Simulation summary

* barium scandium niobium sulfide Ba2ScNbS6 (Fm-3m): PBE volume 24.5 Å³/atom
* B2 TiZn (Pm-3m), started as Pmma: PBE bulk modulus 115 GPa
* Mg2ZrTiO6 (I4/m): r2SCAN+rVV10 energy of formation -3.03 eV/atom
* LiSbSe2 (I41/amd), -0.75% biaxial strain in the (100) plane: PBE energy relative to the unstrained cell 0.924 meV/atom, mean in-plane stress, positive in tension -0.826 GPa
* ordered Hf0.25Ti0.75O2 (C2/m), uniaxial [001] strain of +1.5%, laterally clamped: PET-OMat-S+D3(BJ) (machine-learned potential) energy relative to the unstrained cell 2.118 meV/atom, uniaxial stress, positive in tension 4.100 GPa
* strontium nickel arsenide SrNi2As2 (P4/nmm): PBE (remark: doubtful: it includes the strain energy of another functional's geometry) energy of formation -0.59 eV/atom
* NaSbO3 (Cmcm): vdW-DF2 mean electron mass 0.48 m_e
* tantalum molybdenum carbide Ta4MoC5 (R-3m): r²SCAN energy of formation -0.55 eV/atom